| formula | space group | system | theory | remark | result |
|---|---|---|---|---|---|
| bare tungsten(110) | - | reaction MoCl5 → MoCl4* + Cl* at a full inhibitor layer of p-toluidine (bound by toluidine → C7H8N* + ½ H2; 2.0 per nm²), less one molecule per cell,, supercell area 1.48 nm², p_gas = 10 Pa | transition-state theory on r²SCAN+rVV10 | not checked against measurements; from a constrained structure, not a true saddle; other bonds change too; the product can fall back, so it assumes a further step that takes 1 s; with estimated vibrations | log10 of the net rate per site in s⁻¹, ignoring competing reactions (250 °C) 0.4; log10 of the net rate per site in s⁻¹, ignoring competing reactions (400 °C) 0.5; log10 of the net rate per site in s⁻¹, ignoring competing reactions (550 °C) 0.6 |
| NiSi | Pnma, #62 | Ru in solid solution, chemical-potential range limited by precipitation of the pure elements or by vacancies forming spontaneously, without other compounds as competing phases | DFT (r2SCAN) | this method missed its lab check | equilibrium activation energy of diffusion by Ni vacancies, from its most stable site (Ni-rich) 4.93 eV; equilibrium activation energy of diffusion by Ni vacancies, from its most stable site (Si-rich) 3.98 eV |
| polar Pca2₁ phase of HfO₂ with 12.5 cat.% In and compensating vacancies on 3.12% of O sites | - | zero stress, single Hf₂₈In₄O₆₂ SQS, homogeneous polarization switching via Pbcm, O ions crossing the cation planes | DFT (r2SCAN) | not checked against measurements | switching barrier 166.5 meV per formula unit; energy of the reversed state relative to the start, with the dopants left in place 7.3 meV per formula unit; spontaneous polarization (half the charge switched along c) 70.1 μC/cm² |
| amorphous SiO₂ with 4.1×10¹⁴ OH/cm² | - | reaction O-[C3H9Si]* + HfCl4 → O-HfCl3* + [C3H9Si]Cl at a full inhibitor layer of (dimethylamino)trimethylsilane (bound by SiMe3(NMe2) + H* → SiC3H9* + C2H7N; 2.8 per nm²), 1.45 nm² periodic slab model | ωB97M-V//r²SCAN+rVV10 | not checked against measurements; one patch of a glass that a learned potential made; the slab has a lower form | transition-state energy (relative to the separated reactants) 0.56 eV; activation barrier (from the adsorbed state) 1.18 eV; reaction energy (from the separated reactants to the adsorbed products) -1.15 eV; reaction energy (from the separated reactants to the separated products) -0.32 eV |
| glassy HfO₂ | - | reaction Hf-O + CH3OH → Hf-OCH3 + H-O of one molecule with one Hf-O bond, for one 2.17 Å bond chosen as representative, with 7 O around the Hf under attack and 4 Hf around the leaving O, at 101°, 106° and 130° to the bond | PBE0-D3(BJ) on r²SCAN+rVV10 geometries | a learned potential made the glass; the attacked bond doesn't fully break | computed gap of the cell at Γ (in the product) 5.83 eV |
| gas-phase reaction CH₂BrI⁻ (weakly bound complex) → CH₂Br + I⁻ | - | - | ωB97M-V//ωB97X-D3(BJ) | not checked against measurements | dissociation energy at 0 K 0.28 eV |
| diamond cubic Si | Fd3̄m, #227 | S_Si defect, charge +1, spin 1/2, about C3v symmetry, nucleus: Si with 3 Si at 2.35 Å and 1 S at 2.42 Å, 3.97 Å from the atom with the most spin | DD-PBE0 on HSE06 geometries | - | net spin on the atom (in its Voronoi cell) 0.095 electrons |
| the reaction MoO2F* → MoO2* + F* on Mo(110) precovered with 10.7 O per nm² | - | 1.12 nm² cell | rev-vdW-DF2 | this method missed its lab check on clean surfaces' barriers; the layer has a lower arrangement that the search missed; the barrier may be too high, as the path starts above the reactants' lowest state; the surface itself rearranges; the layer rearranges into a higher form than its reference, and a lower one may exist | energy of the transition state less that on the clean surface, both relative to the gas 2.84 eV |
| exit-channel complex of the protolysis MoF₆(g) + H₂O₂(g) → Mo(OOH)F₅(g) + HF(g) | - | singlet state | ωB97X-D3(BJ) | - | H-F distance (bond that the reaction forms) 0.95 Å; H-F Mayer bond order (bond that the reaction forms) 0.91 |
| wurtzite AlN | P63mc | C migration by the vacancy mechanism, path: the lowest for long-range travel within one plane, on N's site, paired with a vacancy of N, charge 0 | hybrid DFT (HSE06) | a rival form or path lies close; not checked against measurements | migration volume (positive if pressure raises the barrier) 5.1 Å³; slope of the migration barrier with tensile biaxial strain in the (001) plane -29 meV/%; slope of the migration barrier with tensile strain under uniaxial stress along [100] (minimum over orientations) -33 meV/%; slope of the migration barrier with tensile strain under uniaxial stress along [100] (maximum over orientations) 24 meV/% |
| gas-phase ligand exchange Ru(C2H5)Cp(CO)2 + SiH3N(CH3)2 → Ru(N(CH3)2)Cp(CO)2 + SiH3CH2CH3 | - | - | r²SCAN-D4//ωB97X-D3(BJ) | not checked against measurements; part of the path wasn't followed, so the barrier may be higher | transition-state enthalpy at 298 K (relative to the separated reactants, singlet path) 227.1 kJ/mol |
| Si–N bond cleavage in Si(NH₂)₃-N(CH₃)₂ (a cluster model of SiCN) by F⁻ in aqueous solution | - | with 3 extra explicit water molecules and 1 M etchant, via an associative route | PBE0-D3(BJ)/SMD//B3LYP-D4 | this method missed its lab check; the change with temperature is unreliable; ωB97M-V's Si-N barriers are far below those from measured etch rates | log10 of the Eyring rate per bond in s⁻¹ (80 °C, 1 mol/L of etchant) 0.1 |
| surface reaction H₂O_ads + Cl_ads → HCl_ads + OH_ads on Si-terminated TaSi₂(101̄2) | - | - | r²SCAN+rVV10//rev-vdW-DF2 | the same calculation in rev-vdW-DF2 missed its lab check | activation barrier from the separately adsorbed reactants 0.68 eV |
| surface reaction CH₃CHCH₂(a) → CH₃CHCH(a) + H(a) on the N termination of ε-TaN(101̄1) | - | - | r²SCAN+rVV10//rev-vdW-DF2 | not checked against measurements | reaction energy (each species adsorbed separately) -0.62 eV |
| gas-phase reaction Mo(N(CH3)2)4 → Mo(CH3NCH2)(N(CH3)2)2 + HN(CH3)2 | - | - | PBE0-D3(BJ) | the same calculation in ωB97M-V missed its lab check on main-group barriers; the products need a change of spin | activation enthalpy at 298 K (one step) 164.4 kJ/mol; activation entropy at 298 K and 1 bar (one step) -5 J/(mol K) |
| bare ruthenium(0001) | - | reaction [C5H6O2]H* + HfCl4 → [C5H6O2]HfCl3* + HCl at a full inhibitor layer of acetylacetone (enol) (bound by Hacac → C5H7O2* + ½ H2; 2.5 per nm²), 1.57 nm² periodic slab model | r²SCAN+rVV10 | not checked against measurements | transition-state energy (relative to the separated reactants) 0.13 eV; activation barrier (from the adsorbed state) 1.46 eV; reaction energy (from the separated reactants to the separated products) -0.70 eV |
| one H sitting in an O vacancy of amorphous In-Ga oxide having In:Ga = 3:1 | - | total charge +1, r(H–Ga) = 1.56 Å, r(H–In) = 2.33 Å, r(H···O) = 2.52 Å to the nearest O | DFT (r2SCAN) | a learned potential made the glass; this method's wavenumbers just missed their lab check | highest harmonic wavenumber of H 1872 cm-1; Bader charge of H -0.43 e |
| gaseous RhMe(CO)2⁻ | - | doublet, anion of: dicarbonyl(methyl)rhodium | ωB97X-D3(BJ) | - | Hirshfeld charge on the Rh atom 0.01 e; Hirshfeld charge on the methyl ligand -0.43 e; least positive Hirshfeld charge on one carbonyl ligand -0.33 e; most positive Hirshfeld charge on one carbonyl ligand -0.25 e; Hirshfeld spin population on the Rh atom 0.62; Hirshfeld spin population on the methyl ligand 0.09 |
| CoSi₂ | Fm3̄m, #225 | Naᵢ defect | PBEsol on r²SCAN geometries | not checked against measurements | solution energy (against bulk Na) 2.99 eV |
| gaseous SrH2 | - | name: strontium dihydride | binary-encounter-Bethe (BEB) theory on Hartree-Fock orbitals with an ωB97M-V threshold | not checked against measurements | peak total electron-impact ionization cross section 6.91 Å²; electron energy at the peak of the ionization cross section 37 eV |
| ZnO | P6₃mc, #186 | substitutional As solute on the O site at the (0001) deformation fault (I2), in the q = -1 charge state | DFT (r2SCAN) | not checked against measurements | segregation energy (on the site nearest the fault plane, negative if bound, from the side of the polar fault on which the guest's energy is lower) -0.069 eV |
| non-crystalline In–Ga–Zn oxide with [In]:[Ga]:[Zn] = 3:1:1 | - | In atom (neighbours O at 2.06, 2.17, 2.20 and 2.44 Å; H at 1.75 Å; nearest metal Zn at 3.07 Å; 1.75 Å from the defect) at an O vacancy holding two H (charge 0; as two H on metals; the missing O was bonded to 1 In and 3 Zn; nearest metals Zn at 1.9 Å, Zn at 2.1 Å, In at 2.1 Å, Zn at 2.8 Å and Zn at 3.3 Å) | r²SCAN ΔSCF | not checked against measurements; a learned potential made the glass | core-level In 3d binding-energy shift (relative to its element's mean in the defect-free film) 0.25 eV |
| 4H-SiC | P6₃mc, #186 | Vac_Si–O_C center, hk configuration, C(h) and Si(k) sites, total magnetic moment 1 μ_B for q = -1 and 0 μ_B for q = -2 | hybrid DFT (HSE06) | - | mass-weighted displacement ΔQ between the charge states (-1/-2) 0.75 amu^½ Å; largest displacement of an atom between the charge states (-1/-2) 0.07 Å |
| gas-phase ligand exchange Si(CH3)3(N(CH3)2) + SiH3N(CH3)2 → Si(CH3)2(N(CH3)2)2 + SiH3CH3 | - | - | ωB97M-V//ωB97X-D3(BJ) | - | Eckart tunneling factor at the highest transition state (100 °C) 1; Eckart tunneling factor at the highest transition state (200 °C) 1; Eckart tunneling factor at the highest transition state (300 °C) 1; Eckart tunneling factor at the highest transition state (400 °C) 1 |